ordered Hf0.5Zr0.5O2 in #7, +2.4% axial strain along [010] at fixed cross-section; MACE-MPA-0 (machine-learned potential); energy relative to the unstrained cell: 6.132 meV/atom; uniaxial stress, positive in tension: 6.439 GPa